First-principles data

| Crystal | Symmetry | Case | Method | Result |
|---|---|---|---|---|
| Rb3Ta(O2)4 | I-42m | electrons | HSE06+SOC | highest power factor over relaxation time (with a coefficient of at least 100 microvolt per K, 300 K) 11 ×10¹⁰ W/(m K² s) |
| InSb3S6 | P21/m | n-type carriers | r²SCAN+SOC | highest power factor over relaxation time (with a coefficient of at least 100 microvolt per K, 600 K) 14 ×10¹⁰ W/(m K² s); highest power factor over relaxation time (with a coefficient of at least 100 microvolt per K, 900 K) 23 ×10¹⁰ W/(m K² s) |